{"formula": "KAgSn2Br6", "sg": "P1", "xc": "r2SCAN+rVV10", "density of states effective mass for electrons [m_0]": 1.5, "300 K effective density of conduction-band states NC [per cm³]": 4.7e+19, "gap to the next-higher conduction band [eV]": 0.10, "mh* [m_0]": 1.4, "hole density-of-states effective mass [m_0]": 2.2, "valence-band effective DOS at 300 K [per cm³]": 8.4e+19}
{"formula": "HfSc₃Zr₄", "sg": "Pmn2₁", "xc": "r²SCAN", "V/N [Å3/atom]": 24}
{"formula": "Br₈Cd₃Rb₂", "sg": "C2/m", "xc": "r2SCAN+rVV10", "Vzz(Rb) [×10²¹ V/m²]": -3.93, "asymmetry parameter η of the Rb EFG tensor": 0.24, "magnitude of the Rb quadrupole coupling constant [MHz]": 12.7, "frequency of the uppermost Rb NQR line [MHz]": 6.40}
{"formula": "Cl₆KRbU", "sg": "P3̄1c", "xc": "r2SCAN+U shifted to the HSE06 gap", "refractive index extrapolated to infinite wavelength": 1.59, "electronic dielectric constant": 2.52, "optical constant n at 589 nm": 1.61, "Δn (long-wavelength limit)": 0.013, "optical birefringence at 589 nm": 0.015, "Abbe number": 37}
{"formula": "Au₅BiMn", "sg": "P4/mmm", "xc": "r²SCAN", "single-crystal elastic constant C11 [GPa]": 125, "single-crystal elastic constant C12 [GPa]": 97.4, "single-crystal elastic constant C13 [GPa]": 94.3, "single-crystal elastic constant C33 [GPa]": 139, "single-crystal elastic constant C44 [GPa]": 25.5, "single-crystal elastic constant C66 [GPa]": 35.0}
{"formula": "AsLa₂Ni", "sg": "Cmcm", "xc": "r2SCAN+rVV10", "L*": 70, "CIELAB red-green coordinate a*": -1, "CIELAB b*": 3, "chroma C*": 3}
{"formula": "C₈H₂₀N₂O₄", "sg": "P1̄", "xc": "r2SCAN + SOC", "valence-band spin splitting [meV]": 0.00, "valence-band linear Rashba/Dresselhaus spin-splitting coefficient [eV Å]": 0.00, "SOC-induced conduction-band spin splitting [meV]": 0.00, "spin-splitting strength α in the conduction band [eV Å]": 0.00}
{"formula": "Al₁₁Nb₄Ti₉", "sg": "Cmmm", "xc": "r²SCAN", "bulk resistivity times mean free path along the axis where the product is largest [×10⁻¹⁶ Ω m²]": 28.5, "transport spin polarization [%]": 6}